Calculated properties

TiMo3 [Fm-3m, #225] by revTPSS (remark: doubtful: it includes the strain energy of another functional's geometry) => ΔE_mix vs. Im-3m Mo and Im-3m Ti -143.4 meV per atom
Pb6SSe3Te2 [Pmm2, #25], Ga incorporated on the Pb sublattice (site 1 of 6), on 1 of 24 sublattice sites by r²SCAN => theoretical highest occupied to lowest unoccupied eigenvalue gap 0.000 eV
Ni3In(0001) [P63/mmc, #194], 6.2 Å thick layer by HSE12s (remark: doubtful) => spin polarization ratio near the Fermi energy 33.79 %
ZrCd3 [Pm-3m, #221], neutral antisite Cd on the Zr sublattice, 32-atom simulation cell, Cd-rich chemical potentials by LDA (remark: doubtful: it includes the strain energy of another functional's geometry) => E_f 0.4 eV
V3Pd4 [Cmmm, #65], Pt incorporated on the Pd sublattice (15-fold site), on 1 of 16 sublattice sites by r²SCAN => ΔE_sub -0.5 eV
Pd4AuIn [C2/m], (010) surface, 5.9 Å film by HSE06 => N(E) within ~0.2 eV of E_F 0.356 states/eV per atom
LaV2Si2C [P4/mmm, #123], neutral vacancy on the C sublattice, 24-atom host supercell, chemical potentials taken from the elemental phases by MACE-MPA-0 (machine-learned potential) => E_f 1.5 eV
Mg2ZrFeRh4 [P4/mmm], Cd substituting for Mg (site 2 of 2), 1 in 8 by PBEsol+DMFT => largest long-lived d-shell local moment in the paramagnetic state 2.978 Bohr magnetons, largest instantaneous d-shell magnetic moment 3.100 Bohr magnetons
Sc3ZnGa3Ge2(10-10) [P-62m, #189], 5.9 Å thick layer by r²SCAN+D3(BJ) => surface energy 1.3 J/m^2
Ba4Sr2Ca3(100) [C2/m, #12], 9.4 Å thick layer by MS1 => work function Φ 2.2 eV
ordered Mg2.5Zn0.5In [C2/m, #12] by HSE06 => N(E) within ~0.4 eV of E_F 0.337 states/eV per atom
FeIr5 [Cm], (010) surface, 4.1 Å film by LDA => magnetization M 0.5 μB/atom